hexagonal Y3RuAl3Si2 (P-62m) | GGA-PBEsol | N(E) within ~0.2 eV of EF 0.376 states/eV per atom | Hill-averaged shear modulus GH 72.07 GPa | Young's modulus (Voigt–Reuss–Hill average) 175.1 GPa | elastic stiffness constant C11 171.5 GPa | elastic stiffness constant C12 41.95 GPa | elastic stiffness constant C13 78.32 GPa
PdS2F (C2221) | HISS | N(E) within ~0.2 eV of EF 0.250 states/eV per atom
TiAgCu4 (F-43m) | HSE12 | N(E) within ~0.2 eV of EF 0.423 states/eV per atom
tetragonal MoPdNi2Ge2 (P4mm), -1.5% axial strain along [001] at fixed cross-section | AM05 | N(E) within ~0.2 eV of EF 0.834 states/eV per atom
TiN | HSE06 hybrid DFT | N(E) within ~0.2 eV of EF 0.329 states/eV per atom | mean Fermi speed 9.116 10⁵ m/s
orthorhombic SrSiSn3 (Fmm2) | HSE06 hybrid DFT (remark: doubtful) | N(E) within ~0.2 eV of EF 0.322 states/eV per atom
tetragonal CdY2ScN (P4/mmm) | HSE06 hybrid DFT | N(E) within ~0.2 eV of EF 0.388 states/eV per atom
tetragonal CaTiGa (P4/nmm), in the unit cell of CaScGa | vdW-DF3-opt2 | N(E) within ~0.2 eV of EF 0.702 states/eV per atom
cubic Nb6AlSn (Pm-3) | OFR2 | N(E) within ~0.2 eV of EF 1.425 states/eV per atom
monoclinic Sr2Cd4AlInSi2 (C2), in the unit cell of Sr2Zn4AlInSi2 | r²SCAN+SOC | N(E) within ~0.2 eV of EF 0.207 states/eV per atom
trigonal Ta2VSiC4 (P3m1), in the unit cell of Ta2NbSiC4 | SCAN | N(E) within ~0.2 eV of EF 0.537 states/eV per atom
trigonal TiMo2RuN4 (P-3m1) | HSE06 hybrid DFT | N(E) within ~0.2 eV of EF 0.507 states/eV per atom
ReB2 (R-3m) | r2SCAN meta-GGA | N(E) within ~0.2 eV of EF 0.265 states/eV per atom
hexagonal AgIn2 (P6_3/mmc) | vdW-DF3-opt2 | N(E) within ~0.2 eV of EF 0.354 states/eV per atom
monoclinic La4PAsSb2 (P2/m), -0.5% [001] uniaxial strain | TM | N(E) within ~0.2 eV of EF 0.123 states/eV per atom
L12 VIr3 | MS2 | N(E) within ~0.2 eV of EF 0.470 states/eV per atom | mean Fermi speed 5.263 10⁵ m/s
tetragonal PdPtNi2Ge2 (P4mm) | DFT-LDA | N(E) within ~0.2 eV of EF 0.191 states/eV per atom
LaIr2B2N (I4/mmm), +0.8% uniaxial strain along [001] | DFT-LDA | N(E) within ~0.2 eV of EF 0.199 states/eV per atom | ΔE vs. the undeformed cell 0.570 meV per atom | uniaxial stress σ (positive in tension) 1.951 GPa
ZrHgTe2 (R-3m) | DFT-LDA | N(E) within ~0.2 eV of EF 0.239 states/eV per atom | mean Fermi speed 4.240 10⁵ m/s
orthorhombic HfRhPtAu (Pmmm) | r2SCAN meta-GGA | N(E) within ~0.2 eV of EF 0.086 states/eV per atom
orthorhombic La2Cu2In (Immm) | HSE06 hybrid DFT | N(E) within ~0.2 eV of EF 0.588 states/eV per atom
MoPt2-type CrNi2 (Immm) | GGA-PBEsol | N(E) within ~0.2 eV of EF 0.940 states/eV per atom | mean Fermi speed 2.814 10⁵ m/s | Hill-averaged shear modulus GH 125.3 GPa | Young's modulus (Voigt–Reuss–Hill average) 323.7 GPa | Voigt-Reuss-Hill Poisson ratio ν_VRH 0.292 | speed of sound (longitudinal, polycrystalline) 6.900 km s⁻¹
orthorhombic ZrPd3Au2 (Cmmm), +2% equibiaxial strain in (001), other strain components zero | OFR2 | N(E) within ~0.2 eV of EF 0.346 states/eV per atom | ΔE vs. the undeformed cell 14.25 meV per atom | average in-plane stress (tensile positive) 6.804 GPa
cubic TaRuCoMg (F-43m), in the unit cell of TaRuCoZn | r2SCAN meta-GGA | N(E) within ~0.2 eV of EF 0.126 states/eV per atom | maximum local spin moment 0.061 μ_B | unscreened plasma energy averaged over polarisation directions 1.677 eV
NbNi2Ga (P4/mmm) | HSE06 hybrid DFT | N(E) within ~0.2 eV of EF 0.480 states/eV per atom | mean Fermi speed 5.659 10⁵ m/s
Ca2LaSi6 (P6/mmm) | OFR2 (remark: doubtful) | N(E) within ~0.2 eV of EF 0.549 states/eV per atom
La4Mg3Ga (R-3m), +3% uniaxial strain along [1-100], other dimensions held | r2SCAN meta-GGA | N(E) within ~0.2 eV of EF 1.102 states/eV per atom | ΔE vs. the undeformed cell 6.202 meV per atom | uniaxial stress σ (positive in tension) 2.041 GPa
orthorhombic PdSe2F (C222_1), +1% [100] uniaxial strain | r²SCAN+rVV10 | N(E) within ~0.2 eV of EF 0.486 states/eV per atom | ΔE vs. the undeformed cell 0.218 meV per atom | uniaxial stress σ (positive in tension) 0.405 GPa
Sc2PC (R-3m) | DFT-LDA | N(E) within ~0.2 eV of EF 0.313 states/eV per atom | mean Fermi speed 6.195 10⁵ m/s
tetragonal BaAgN2 (P4/mmm), in the unit cell of BaAgO2 | OFR2 | N(E) within ~0.2 eV of EF 1.188 states/eV per atom | mean Fermi speed 3.083 10⁵ m/s
trigonal Zr2RuVN4 (P3m1) | DFT-LDA | N(E) within ~0.2 eV of EF 0.511 states/eV per atom
tetragonal LaPdMnGe2 (I-4m2) | DFT-LDA | N(E) within ~0.2 eV of EF 0.755 states/eV per atom | spin polarisation of the electronic states near the Fermi level -6.09 % | maximum local spin moment 2.907 μ_B